First-principles data

Calculations on an In (101)/tetragonal zirconia-type ZrO2 (101) stack with r2SCAN+rVV10 (remark: this method failed a lab check: a work of adhesion's change between two substrates) yield a work of separation of 0.53 J/m², a work of adhesion (at most twice the metal's surface energy) of 0.53 J/m² and a contact angle of 89 degrees.
With r2SCAN+rVV10, we obtain for tetragonal AlInP2 (001) [zincblende (100)] with an orthorhombic Cs2S3 (010) overlayer a work of separation of 0.59 J/m², a shortest distance across of 2.53 Å and an interface dipole of -2.07 eV.